Computed values

mBEEF predicts that the monoclinic AgAu4Sn (010) surface (#12) (13.2-Å-thick slab) has a vacuum work function of 4.94 eV.